A (100) slab of ordered Ga0.4Al0.6As [No. 119] (6.1 Å thick film) was studied in GGA-PBE, where its ionization energy equals 5.2 eV.